Simulation summary

crystal  symmetry  system  method  remark  result
Ag3LiCl4  #121  (100) face, d_slab = 8.7 Å  r2SCAN meta-GGA  -  electron affinity 5.10 eV
CoTeI  #12  two-dimensional crystal, number of layers: 1  DFT-LDA  -  electron affinity 4.38 eV
Sn2Se3  #166  neutral Sn monovacancy, periodic cell with 35 atoms  DFT-LDA  -  near-Fermi-level density of states (DOS, window half-width ≈ 0.4 eV) 0.350 states/eV per atom
Sn2Rb4Te9I  #1  long dopant–dopant distance  vdW-DF-cx  doubtful: it includes the strain energy of another functional's geometry  energy of the pair relative to the two isolated defects -0.168 eV
SrSbAsO6  #149  neutral Cu interstitial defect, periodic cell with 27 atoms  r2SCAN meta-GGA  -  maximum displacement of a host atom from its unrelaxed position 0.303 Å
Al5Ru6P  #71  neutral Al monovacancy (site 1 of 3), periodic cell with 24 atoms  DFT (PBEsol)  -  near-Fermi-level density of states (DOS, window half-width ≈ 0.4 eV) 0.729 states/eV per atom
GaBPSb  Cm  -  HISS  -  near-Fermi-level density of states (DOS, window half-width ≈ 0.4 eV) 0.018 states/eV per atom
Mo3CrC4  Imm2  (100) surface, 7.1 Å film  r2SCAN meta-GGA  -  near-Fermi-level density of states (DOS, window half-width ≈ 0.2 eV) 0.463 states/eV per atom
Ir4Rh5  I4/mmm  (110) surface, 11.4 Å film  MS1  -  near-Fermi-level density of states (DOS, window half-width ≈ 0.2 eV) 1.086 states/eV per atom
GaIn2P2As  #8  -  HSE06 hybrid DFT  -  calculated max. energy gap near EF 1.195 eV; calculated occupied-unoccupied gap 1.195 eV
Al2La2Se  #166  -  r2SCAN+D4  doubtful: it includes the strain energy of another functional's geometry  E_form -1.24 eV/atom
Cu6Ba2P3  #189  -  r2SCAN+SOC  doubtful: it includes the strain energy of another functional's geometry  E_form -0.53 eV/atom
BaZn2Sb2  P4/nmm  (100) surface, 5.0 Å film  DFT (PBEsol)  -  calculated band gap 0.00 eV
ordered Hf0.5Zr1.5SnS2Se4  #8  -  rev-vdW-DF2  doubtful: the gap is so narrow that the bands may be inverted  electron effective mass m* 0.43 m₀
TaNb2VN4  P3m1  -  PBEsol+DMFT  -  largest long-lived d-shell local moment in the paramagnetic state 0.045 μ_B; largest unscreened (instantaneous) d-shell local moment 1.682 μ_B; mass enhancement factor 1.120
RhSbS3  #11  -  HISS  -  calculated Eg^dir 1.422 eV
Co2LaSiP  #107  -  DFT (PBEsol)  -  lattice parameter a 3.931 Å; c-axis lattice parameter 9.826 Å
Cr2GaKO8  #12  -  HSE06 hybrid DFT  -  calculated max. energy gap near EF 3.873 eV; calculated occupied-unoccupied gap 3.873 eV
TiMoSn  I4/mmm  (110) surface, 4.4 Å film  r2SCAN+D3(BJ)  -  work function Φ 4.17 eV
Al3PAs2  #44  -  WC  -  calculated band gap 1.37 eV
PtPd6Cu  P4/mmm  -  r2SCAN meta-GGA  -  near-Fermi-level density of states (DOS, window half-width ≈ 0.4 eV) 1.414 states/eV per atom
Cu5Pt  #123  -  HSE06 hybrid DFT  -  calculated band gap 0.00 eV
In3AuCo2Ni4  #6  -  HSE06 hybrid DFT  -  net magnetization 0.62 Bohr magnetons per atom
Co2NiGa  P4/mmm  -  SCAN+rVV10  -  calculated band gap 0.00 eV